We ran DFT (PBEsol) on CuScSi (space group P63/mmc) and found that its lowest zone-center optical phonon frequency (negative if imaginary) is -165.5 cm⁻¹. We ran r2SCAN+rVV10 on Cd2Au2YMg (space group P-3m1) (+1.5% biaxial strain in the (0001) plane) and found that its computed band-gap energy is 0.0 eV.